Computed values

1. Mo in Im-3m, Cl bound to a monovacancy, Cl adjacent to 9 Mo: r2SCAN closest Cl-Mo contact 2.47 Å, distance from Cl to the nearest ideal Mo lattice site (vacant) 0.54 Å